Pb2TeO5 in C2/c, (310) surface by DFT (r2SCAN) (remark: perhaps lowered by a distortion) => surface energy σ 0.48 J/m^2